cubic Ni3MgB (Pm-3m) by r2SCAN meta-GGA → plasma energy 3.94 eV, Fermi velocity vF (rms) 3.23 ×10⁵ m/s, interconnect figure of merit ρλ 12.3 ×10⁻¹⁶ Ω m², degree of transport spin polarisation 45 %
monoclinic Bi2AuBa2 (C2/m) by r2SCAN+rVV10 → PDOS(EF) of barium 5d orbitals per eV per atom of Ba 0.043, PDOS(EF) of gold 5d orbitals per eV per atom of Au 0.020, PDOS(EF) of bismuth 6s orbitals per eV per atom of Bi 0.010, PDOS(EF) of bismuth 6p orbitals per eV per atom of Bi 0.092
trigonal MoMgCsCl6 (P312) by r2SCAN+U+rVV10 → electron DOS effective mass 8.4 m0, conduction band effective density of states Nc at 300 K 6.2e+20 cm^-3, separation between the lowest conduction band and the next one of the same spin 0.01 eV, energy of the opposite-spin conduction band minimum above the CBM 0.35 eV, effective mass of holes 10 m0, density of states effective mass of holes 7.2 m0
tetragonal IrCa2 (I4/mcm) by r2SCAN meta-GGA → density of electronic states at εF 0.53 per eV per atom
rhombohedral CoY7I12 (R-3) by r2SCAN+rVV10 → elastic modulus c15 -0.4 GPa
cubic AcLiCs2Cl6 (Fm-3m) by r2SCAN+rVV10 → mean Bader atomic volume of cesium 39.5 Å³, mean Bader atomic volume of lithium 3.6 Å³, mean Bader atomic volume of actinium 23.5 Å³, mean Bader atomic volume of chlorine 34.3 Å³
tetragonal Sn2Ir2Ba (I4/mmm) by r2SCAN meta-GGA → Ba 5p orbital occupancy per atom 6.0, mean energy of the filled barium 5p states measured from the Fermi level -13.19 eV, Ir 5d orbital occupancy per atom 8.2, mean energy of the filled iridium 5d states measured from the Fermi level -2.71 eV, Sn 5s orbital occupancy per atom 1.5, mean energy of the filled tin 5s states measured from the Fermi level -7.80 eV
NaAgCoBr4 (I-4) by r2SCAN+U+rVV10 → main component Vzz of the EFG tensor at Co 8.00 ×10²¹ V/m², asymmetry parameter of the electric field gradient at Co 0.00, absolute value of the nuclear quadrupole coupling constant of cobalt 81.3 MHz, highest pure quadrupole resonance frequency of cobalt 17.4 MHz, main component Vzz of the EFG tensor at Br 13.8 ×10²¹ V/m², asymmetry parameter of the electric field gradient at Br 0.94
Ca3Y2ScSe6 (C2/m) by r2SCAN meta-GGA → PDOS(EF) of calcium 3d orbitals per eV per atom of Ca 0.27, PDOS(EF) of yttrium 4d orbitals per eV per atom of Y 0.90, PDOS(EF) of scandium 3d orbitals per eV per atom of Sc 1.62, PDOS(EF) of selenium 4p orbitals per eV per atom of Se 0.057
monoclinic PaMgSrN3 (P2_1/m) by r2SCAN meta-GGA → electron DOS effective mass 5.3 m0, conduction band effective density of states Nc at 300 K 3.1e+20 cm^-3, CB1–CB2 separation 0.00 eV, effective mass of holes 2.1 m0, density of states effective mass of holes 6.8 m0, valence-band effective DOS at 300 K 4.5e+20 cm^-3
rhombohedral Eu2BN2Cl (R-3m) by r2SCAN meta-GGA → wavelength of the dip in R(λ) 410 nm, R at the reflectance dip 9 %
tetragonal RhNi4Ca2Ge3 (P-4m2) by r2SCAN meta-GGA → mean Bader effective charge QB of Ca 1.40 e, mean Bader effective charge QB of Ni -0.34 e, mean Bader effective charge QB of Rh -0.57 e, mean Bader effective charge QB of Ge -0.30 e
Fe4Ni7Ir (P-1), 193Ir Mössbauer spectrum by r2SCAN meta-GGA → Ir isomer shift relative to Ir metal 0.99 mm/s
tetragonal Ga4AuSc5 (P4/mmm) by r2SCAN meta-GGA → ΔEf -0.68 eV atom⁻¹
orthorhombic CdRbCsGe (Amm2) by r2SCAN meta-GGA → ΔEf -0.19 eV atom⁻¹
hexagonal Ga2RhCa6 (P-62m) by r2SCAN meta-GGA → B0 36 GPa